First-principles data

Compound, Space group, System, Theory, Remark, Surface energy σ [J m-2]
La6AgGa, I4/mmm, "(100) face, film 5.3 angstroms in thickness", PET-OMat-S (machine-learned potential), -, 0.57
CsRbSb2S4, C2, "(100) face, film 15.8 angstroms in thickness", PET-OMat-S+D3(BJ) (machine-learned potential), -, 0.26
α-tungsten monoboride, -, "(100) face, film 4.7 angstroms in thickness", HSE, doubtful: it includes the strain energy of another functional's geometry, 3.94
Ti2GaSi3, Amm2, "(010) surface, 7.1 Å film", rMS-RPBEl, doubtful: it includes the strain energy of another functional's geometry, 2.06
Mg2GeSi2O8, C2/m, "(001) face, film 7.6 angstroms in thickness", r²SCAN, -, 1.63
Cd2Zn3S4Se, Imm2, "(010) face, film 7.9 angstroms in thickness", GGA-PBEsol, -, 0.44
InGa2AsSb2, Imm2, "(010) surface, 12.9 Å film", r²SCAN, -, 0.51
RuRhCo, I4mm, "(110) face, film 9.3 angstroms in thickness", BEEF-vdW, doubtful: it includes the strain energy of another functional's geometry, 2.58